First-principles data

GW (G0W0 from PBE) predicts that Ge$_{6}$SSe$_{3}$Te$_{2}$ (space group #156) has a calculated width of the largest electronic gap close to E$_{F}$ of 0.503 eV and a calculated occupied-unoccupied gap of 0.503 eV. HSE06 predicts that HgZn$_{3}$S$_{4}$ (space group #31) has a calculated width of the largest electronic gap close to E$_{F}$ of 2.391 eV and a calculated occupied-unoccupied gap of 2.391 eV. HSE06 predicts that a Cd substitutional on Lu (Cd$_\text{Lu}$) in pyrochlore Lu$_{2}$Sn$_{2}$O$_{7}$ (1/8 substitution) has a calculated width of the largest electronic gap close to E$_{F}$ of 4.037 eV, a calculated occupied-unoccupied gap of 0.000 eV, a total magnetization of the cell of 1 μB and a largest on-site spin moment of 0.078 μB. In experiments on AgGaSe2 (I-42d), the band gap is 1.8 eV (chalcopyrite, 298 K, direct). HSE06 gives chalcopyrite AgGaSe2 (space group I-42d) a calculated width of the largest electronic gap close to E$_{F}$ of 1.419 eV and a calculated occupied-unoccupied gap of 1.419 eV. HSE06 gives a neutral Zn vacancy (site 4 of 8) in Zn8S5Se3 (space group R3m) (48-atom cell) (remark: doubtful: the run may have ended in a false, metastable or unconverged electronic or spin state) a calculated width of the largest electronic gap close to E$_{F}$ of 2.354 eV and a calculated occupied-unoccupied gap of 0.000 eV. CAM-B3LYP predicts that wolframite-type ZnWO$_{4}$ has a calculated width of the largest electronic gap close to E$_{F}$ of 7.645 eV and a calculated occupied-unoccupied gap of 7.645 eV. HSE06 predicts that an In substitutional on Hg (In$_\text{Hg}$) in FrLiHgS$_{2}$ (space group #119) (11.1% In doping) (remark: doubtful: the k-mesh, or the interpolation on it, may be too coarse) has a calculated width of the largest electronic gap close to E$_{F}$ of 1.750 eV, a total magnetization of the cell of 1 μB and a largest on-site spin moment of 0.034 μB. HSE06@PBE predicts that a neutral Se-on-Sn antisite (next to 5 S and 1 Se) in a sheet of Sn3S4Se2 (27-atom cell) has a calculated width of the largest electronic gap close to E$_{F}$ of 1.909 eV and a calculated occupied-unoccupied gap of 1.909 eV. HSE06 gives an Al substitutional on Ni (Al$_\text{Ni}$) in La$_{2}$NiPtO$_{6}$ (space group #12) (1/4 substitution) (remark: not the ground state) a calculated width of the largest electronic gap close to E$_{F}$ of 2.236 eV, a total magnetization of the cell of 5 μB and a largest on-site spin moment of 1.707 μB. HSE06 gives As substituting for Se in Mg4SeTe3 (space group R3m) (1 in 4) a calculated width of the largest electronic gap close to E$_{F}$ of 1.818 eV, a calculated occupied-unoccupied gap of 0.814 eV, a total magnetization of the cell of 1 μB and a largest on-site spin moment of 0.317 μB. DD-r²SCANH predicts that a Se substitutional on P (Se$_\text{P}$) in K$_{2}$AuP (space group #63) (1/8 substitution) has a calculated width of the largest electronic gap close to E$_{F}$ of 0.924 eV, a total magnetization of the cell of 1 μB and a largest on-site spin moment of 0.060 μB. In experiments on undoped TlPbI3 (Cmcm), the band gap is 2.3 eV (indirect). r2SCAN predicts that a Ga substitutional on Pb (Ga$_\text{Pb}$) in TlPbI$_{3}$ (space group #63) (1/6 substitution) has a calculated width of the largest electronic gap close to E$_{F}$ of 1.550 eV and a calculated occupied-unoccupied gap of 0.000 eV.